Calculated properties

With r2SCAN+U, we obtain for monoclinic WBaF6 (No. 12) a volume of 15.1 Å³ per atom.

With r²SCAN, we obtain for trigonal AlPbAtO6 (No. 149) a volume of 14.1 Å³ per atom.

Calculations on rhombohedral Zn15Rh2Sc2 (No. 166) with r²SCAN yield a volume of 14.9 Å³ per atom.

Calculations on monoclinic PaCe2Tl3S6 (No. 12) with r2SCAN+rVV10 yield a volume of 27.8 Å³ per atom.

Calculations on monoclinic Zn3Ag2Ca2 (No. 12) with r²SCAN yield a volume of 20.6 Å³ per atom.

Calculations on hexagonal IrRuMg4Ge2 (No. 187) with r²SCAN yield a volume of 17.4 Å³ per atom.

With r2SCAN+U, we obtain for tetragonal Mn2Ca3SrO8 (No. 99) a volume of 11.8 Å³ per atom.

With r2SCAN+rVV10, we obtain for C19H15BBrNO2 (P-1) a volume of 10.2 Å³ per atom.